DD-PBE0 on HSE06 geometries run on monoclinic HfO₂ (space group P2₁/c), complex of Hf-site Nb and O-site C, charge 0, spin 1/2, on the O site with 4 Hf at a mean 2.20 Å, about C1 symmetry, nucleus: Nb with 6 O at 1.95 to 2.30 Å and 1 C at 2.00 Å, part of the defect, 2.0 Å from the atom with the most spin (remark: not checked against measurements; this charge is never the stable one) finished: CQ(⁹³Nb) = 100 MHz